Computed values

## transition state of the gas-phase oxidative addition Ir(acac) + H2O → IrH(acac)(OH), singlet path; acac: acetylacetonate
ωB97X-D3(BJ) results
breaking oxygen–hydrogen bond distance: 1.35 angstrom
O–H Mayer BO (bond being broken): 0.34
bond-forming Ir···O distance: 2.07 angstrom
MBO(Ir···O) for the bond being formed: 0.59
bond-forming Ir···H distance: 1.62 angstrom
MBO(Ir···H) for the bond being formed: 0.70

## the gas-phase oxidative addition WCp2 + H2O → WHCp2(OH)
ωB97X-D3(BJ) results
O···H distance for the cleaved bond in the product: 2.46 angstrom
Mayer bond order of the broken O-H bond in the product: 0.00
W-O distance in the product (new bond): 2.04 angstrom
product Mayer bond order for the newly created W–O bond: 0.94
W-H distance in the product (new bond): 1.70 angstrom
product Mayer bond order for the newly created W–H bond: 0.90

## transition state of the gas-phase oxidative addition IrCp(CO) + CH3OH → IrH(CH3O)Cp(CO), singlet PES
ωB97X-D3(BJ) results
breaking oxygen–hydrogen bond distance: 1.32 angstrom
O–H Mayer BO (bond being broken): 0.37
bond-forming Ir···O distance: 2.11 angstrom
MBO(Ir···O) for the bond being formed: 0.45
bond-forming Ir···H distance: 1.66 angstrom
MBO(Ir···H) for the bond being formed: 0.58

## transition state of the gas-phase oxidative addition Rh(C2H4)Cp + CH3OH → RhH(C2H4)(CH3O)Cp, singlet PES
ωB97X-D3(BJ) results
breaking oxygen–hydrogen bond distance: 1.46 angstrom
O–H Mayer BO (bond being broken): 0.28
bond-forming Rh···O distance: 2.07 angstrom
MBO(Rh···O) for the bond being formed: 0.47
bond-forming Rh···H distance: 1.56 angstrom
MBO(Rh···H) for the bond being formed: 0.62